An O atom (bonded to 2 Ga and 1 Zn; 2.99 Å from the defect) at an O vacancy (charge 0; the missing O was bonded to 2 In and 1 Zn; nearest metals In at 1.6 Å, In at 1.7 Å, Zn at 2.2 Å, Ga at 3.2 Å and Zn at 3.3 Å) in InGaZnO4 in a low-density amorphous state at 5.24 g/cm³ was studied in DFT (r2SCAN) (remark: such values missed their lab check; a learned potential made the glass), where its quadrupole coupling C_Q of ¹⁷O equals 3.67 MHz and its field-gradient asymmetry η equals 0.81.
The reaction Cu* + 2 Cl* + CH3OH(g) → Cu vacancy + CuCl(OCH3)(g) + HCl(g) at a top Cu atom (originally bonded to 4 Cl) on CuCl2(001) (1.67 nm² cell) was studied in RPBE//r2SCAN+rVV10 (remark: r2SCAN+rVV10 missed its lab check on which materials etch; a lower magnetic state may exist; its electronic state is in doubt), where its overall reaction energy per atom removed equals 1.80 eV.
Within DFT (r2SCAN), Cl occupying the oxygen site in amorphous 1:2:1 In-Ga-Zn oxide (charge -1, as a chloride ion, with two electrons trapped near it, with Cl bonded to Zn at 2.35 Å, Zn at 2.41 Å, Zn at 2.52 Å) (remark: a learned potential made the glass; in a larger cell the conduction band may take its electrons) is found to have a highest harmonic wavenumber of the defect's atoms, with the host held of 254 cm-1 and a Bader charge of that Cl of -0.66 e.
aqueous Si–O hydrolysis (cluster: SiF3-OSi(OH)3, model for: SiO2, reagent: H2O, assisting species: H2SO4) (extra explicit H2O: 3, etchant: 1 mol/L, preassociated, mechanism: associative) was studied in PBE0-D3(BJ)/SMD//B3LYP-D4 (remark: this method missed its lab check), where its Gibbs energy of the reactant complex relative to the separated reactants (25 °C) equals 11.2 kJ/mol, its Gibbs energy of the first intermediate relative to the separated reactants (adduct, 25 °C) equals 25.0 kJ/mol, its Gibbs energy of the second transition state relative to the separated reactants (2 H transfers, 25 °C) equals 51.4 kJ/mol, its Gibbs energy of the second intermediate relative to the separated reactants (adduct, 25 °C) equals 30.1 kJ/mol, its Gibbs energy of the third transition state relative to the separated reactants (H transfer, 25 °C) equals 41.2 kJ/mol and its Gibbs energy of the third intermediate relative to the separated reactants (adduct, 25 °C) equals 35.6 kJ/mol.